[HSE06 on r2SCAN geometries] BAs (F-43m) with O on 6.25% of the As sites (2.3×10²¹ cm⁻³), periodic array of neutral dopants, at the undoped r2SCAN lattice, site symmetry mm2, no spin-orbit coupling (remark: not checked against measurements; the valence band edge is ill-defined): calculated mean position of the second-lowest majority-spin-channel impurity band within the gap with respect to the valence-band top = 1.16 eV, calculated onset of the second-lowest majority-spin impurity band in the band gap above the VBM = 0.93 eV, calculated E_top − E_VBM of the second-lowest majority-spin impurity band in the gap = 1.48 eV, occupation of the second majority-spin in-gap impurity band counted up from the lowest = 0.0 %, O character of the second-lowest majority-spin impurity band in the band gap = 4 %, percentage of the second-lowest-energy majority-spin dopant-induced gap band residing on atoms next to oxygen = 54 %
[HSE06 on r2SCAN geometries] beta-Ga2O3 (C2/m) containing 1.6×10²¹ selenium atoms per cubic centimeter in place of 4.17% of its gallium atoms, uncharged dopants in a regular array, each next to 4 oxygen atoms, r2SCAN lattice as before doping, mirror-only site symmetry, SOC ignored (remark: not checked against measurements; another form is close in energy, and other methods may prefer it): calculated mean position of the second-lowest majority-spin-channel impurity band within the gap with respect to the valence-band top = 1.90 eV, calculated onset of the second-lowest majority-spin impurity band in the band gap above the VBM = 1.86 eV, calculated E_top − E_VBM of the second-lowest majority-spin impurity band in the gap = 1.93 eV, occupation of the second majority-spin in-gap impurity band counted up from the lowest = 100 %, Se character of the second-lowest majority-spin impurity band in the band gap = 47 %, percentage of the second-lowest-energy majority-spin dopant-induced gap band residing on atoms next to selenium = 38 %